According to transition-state theory on optB88-vdW//r2SCAN+rVV10, the reaction Ru(tmm)(CO)3 → RuC7H6O3* (in which its C bonds to the surface's O; Ru(tmm)(CO)3 = tricarbonyl(trimethylenemethane)ruthenium) on clean, unfunctionalized surface of amorphous HfO2 (1.19 nm² slab cell, gas phase at 10 Pa) (remark: r2SCAN+rVV10 missed its lab check on sticking probabilities; one patch of a glass that a learned potential made; the adsorbed molecule has a nearly broken bond) has an Ea(from adsorbed state, 250 °C) in the Arrhenius rate law of 0.33 eV, a lg(k/s⁻¹) for the reaction starting from the adsorbed state, 250 °C of 9.5 and a log10 of the forward rate per site in s⁻¹ at 250 °C, ignoring the reverse reaction of 4.1.
At the transition-state theory on optB88-vdW//r2SCAN+rVV10 level, the reaction [C6H5O]* + Ru(EtCp)2 → EtCp* + [C6H5O]Ru(EtCp) (Ru(EtCp)2 = bis(ethylcyclopentadienyl)ruthenium) at a full inhibitor layer of phenol (bound by phenol + OH* → C6H5O* + H2O; 4.1 per nm²), less one molecule per cell, on amorphous SiO2 with 4.1 OH per nm² (1.45 nm² cell, gas at 10 Pa) (remark: not checked against measurements; from a constrained structure, not a true saddle; one patch of a glass that a learned potential made; the slab has a lower form; with estimated vibrations) shows an Ea(from adsorbed state, 250 °C) in the Arrhenius rate law of 4.55 eV, a lg(k/s⁻¹) for the reaction starting from the adsorbed state, 250 °C of -32.7 and a log10 of the reaction probability at 250 °C of -41.1.
According to transition-state theory on rev-vdW-DF2//r2SCAN+rVV10, the reaction [C4H9S]* + LaCp3 → C5H5* + [C4H9S]La(C5H5)2 (LaCp3 = tris(cyclopentadienyl)lanthanum) at a full inhibitor layer of butanethiol (bound by BuSH → C4H9S* + ½ H2; 5.6 per nm²), less one molecule per cell, on TiN (100), bare (1.78 nm² slab cell, gas phase at 10 Pa) (remark: not checked against measurements; from a constrained structure, not a true saddle; the reference layer relaxed to a lower form; the top may be a constrained point on the way into the layer; with estimated vibrations) has an Ea(from adsorbed state, 250 °C) in the Arrhenius rate law of 2.13 eV, a lg(k/s⁻¹) for the reaction starting from the adsorbed state, 250 °C of -7.5 and a log10 of the reaction probability at 250 °C of -17.6.